Computed values

wurtzite AlN (space group #186), boron–magnesium complex (B(Al)–Mg(Al)), charge -1, C1 symmetry / RPBE at r²SCAN's lattice / d_min(B–N) at the defect: 1.589 Å